Simulation summary

At the r2SCAN+U level, triclinic InMoO₃ (No. 2) shows a formation energy of -1.84 eV per atom.
According to r²SCAN, B2 ScCu (Pm-3m) has a formation energy of -0.27 eV per atom.